tetragonal lanthanum orthoniobate (LaNbO<sub>4</sub>) (I4<sub>1</sub>/a, tetragonal), substitutional Re impurity at the Nb site (ReNb), 1 in 8 by r2SCAN (remark: doubtful) → substitution energy E<sub>sub</sub> 5.59 eV
tetragonal HfNi<sub>2</sub>Si<sub>2</sub> (I4/mmm, tetragonal), substitutional Cd impurity at the Ni site (CdNi), 1 in 10 by r2SCAN+rVV10 → substitution energy E<sub>sub</sub> 2.94 eV
orthorhombic Ba<sub>2</sub>TiRuO<sub>6</sub> (Cmmm, orthorhombic), substitutional K impurity at the Ba site (KBa), 1 in 6 by PBEsol (remark: doubtful) → substitution energy E<sub>sub</sub> 3.06 eV
trigonal VWN<sub>2</sub> (P3m1, trigonal), substitutional Mn impurity at the vanadium site (Mn<sub>V</sub>) (site 3 of 3), 1 in 12 by MACE-MPA-0 (machine-learned potential) → substitution energy E<sub>sub</sub> 1.32 eV
Sc8P3S4O (R-3m), I substituting for S (site 1 of 2), 1 in 8 by HSE06 → substitution energy E<sub>sub</sub> 2.39 eV
monoclinic ordered In<sub>0.875</sub>Ga<sub>0.125</sub>As<sub>0.875</sub>Sb<sub>0.125</sub> (Cm, monoclinic), substitutional Cd impurity at the In site (CdIn) (site 1 of 5), 1 in 14 by AM05 (remark: doubtful: it includes the strain energy of another functional's geometry) → substitution energy E<sub>sub</sub> 0.76 eV
Nb6RhAu (Pm-3), Zr substituting for Nb, 1 in 24 by r2SCAN+SOC (remark: doubtful: it includes the strain energy of another functional's geometry) → substitution energy E<sub>sub</sub> -0.22 eV
Ga6PAs5 (P31m), S substituting for As (site 2 of 2), 1 in 15 by PBEsol (remark: doubtful) → substitution energy E<sub>sub</sub> 0.06 eV